At the PBE level, SnCl2 in Pnma shows a computed smallest direct gap of 3.17 eV. Experiment gives it a band gap of 3.9 eV. According to r²SCAN+U fit to orders, Monte Carlo, Ba2Cr2Fe4O11 in C2 (transition: Néel) has a T_N (fit to magnetic configurations) of 580 K.